When thermal ALD of Ru on Ru(0001) using Ru(CO)$_5$ and HCOOH (doses: 10 Pa for 2 s then 100 Pa for 10 s, with 5 s purges) is calculated with a mean-field microkinetic model on r2SCAN+rVV10//rev-vdW-DF2 (worse than guessing on published processes) (remark: this model missed its lab check; the model has no sink for the precursor's carbon, so any that stays limits growth; no growth of Ru; that may be false, as this functional puts deposition too far uphill), the net Ru growth per cycle (100 °C) is 0.079 atoms/nm².